Calculated properties

Si dangling bond (backed by three O) with Al in place of the Si near the interface of SiO2 on Si(001), 3.1 Å from interface 1 on the amorphous SiO2 side; HISS (remark: one site in one model; shallow levels aren't counted); stable charge state throughout the Si band gap: 0.00 e